Q: What does RPBE//rev-vdW-DF2 give for the reaction Ru(C2H5)Cp(CO)2* → Ru(C2H4)Cp(CO)2* + H* on Ru(0001) precovered with 10.1 H per nm² (simulation cell of 1.59 nm² in the surface plane) (remark: the search may have missed a lower arrangement of the layer)?
A: The forward activation barrier from the adsorbed reactant is 1.14 eV, the E$_{TS}$ relative to the gas-phase reactant is 1.18 eV and the TS energy shift, covered minus clean surface, gas-referenced is 0.53 eV.

Task: estimate the rev-vdW-DF2 result for N(CH$_{3}$)$_{2}$ transfer from Al(N(CH$_{3}$)$_{2}$)3Cl* to the Al/Ni-terminated NiAl(110) surface to give Al(N(CH$_{3}$)$_{2}$)2Cl* and N(CH$_{3}$)$_{2}$* (remark: this method missed its lab check).
Answer: forward activation barrier from the adsorbed reactant 0.19 eV

Q: What does rev-vdW-DF2 give for the reaction SiHOCH(CH2N(CH3)2)(CH3)* → dmap* + SiH* on Si-terminated NiSi2(111) (dmap: 1-dimethylamino-2-propoxide) (remark: this method missed its lab check)?
A: The forward activation barrier from the adsorbed reactant is 0.20 eV.

Q: What does rev-vdW-DF2 give for the reaction Mo((CH3)3CN)(N(CH3)2)2* → Mo((CH3)3CN)(N(CH3)2)* + N(CH3)2* on Si-terminated Mo3Si(110) (remark: this method missed its lab check)?
A: The forward activation barrier from the adsorbed reactant is 0.36 eV.

Q: What does r2SCAN+rVV10//rev-vdW-DF2 give for CH$_{3}$NC(CH$_{3}$)NCH$_{2}$ loss from surface-bound Co(CH$_{3}$NC(CH$_{3}$)NCH$_{2}$), with both fragments remaining adsorbed, on Co/Si-terminated CoSi(100) (remark: the same calculation in rev-vdW-DF2 missed its lab check; the energy of spin polarization is rev-vdW-DF2's; the slab's lower magnetic state isn't used)?
A: The forward activation barrier from the adsorbed reactant is 0.95 eV.

Task: estimate the optB88-vdW//rev-vdW-DF2 result for the reaction NiCp2* → Ni(Cp)* + (Cp)* on Ni/Si-terminated NiSi(111) precovered with 2.6 Si per nm² (1.54 nm² cell) (remark: the same calculation in rev-vdW-DF2 missed its lab check on clean surfaces' barriers; the path may rise further; only an estimate, as no saddle converged).
Answer: forward activation barrier from the adsorbed reactant 1.48 eV and E$_{TS}$ relative to the gas-phase reactant -0.12 eV

Task: estimate the rev-vdW-DF2 result for CH$_{3}$OH(ads) → CH$_{3}$(ads) + OH(ads) on RuAl(100) with Al termination (remark: this method missed its lab check; a structure isn't fully relaxed).
Answer: forward activation barrier from the adsorbed reactant 0.92 eV and E$_{TS}$ relative to the gas-phase reactant 0.15 eV

Task: estimate the RPBE//rev-vdW-DF2 result for the bond-breaking step that turns adsorbed CH$_{3}$CNCH into adsorbed CH$_{2}$CNCH plus hydrogen adatom on Al/Ir-terminated IrAl(110).
Answer: forward activation barrier from the adsorbed reactant 1.30 eV